Calculated properties

compound & case & theory & remark & result \\
\hline
SiF$_3$ adsorbed on the silicon-terminated (112) face of tetragonal MoSi$_2$ already carrying 7.3 silicon adatoms per square nanometer & 1.24 nm² cell & rev-vdW-DF2 & the surface itself rearranges; the layer rearranges into a lower form than its reference; the search may have missed a lower arrangement of the layer & shortest bond from adsorbate Si to surface Si 2.33 Å; F-Si bond length within the adsorbate 1.60 Å \\
SiF adsorbed on Si/Ti-terminated C54-TiSi2(131) (axes a < b < c) & - & rev-vdW-DF2 & some starts fell apart, so it may be short-lived & shortest bond from adsorbate Si to surface Si 2.36 Å; shortest bond from adsorbate Si to surface Ti 2.78 Å; F-Si bond length within the adsorbate 1.63 Å \\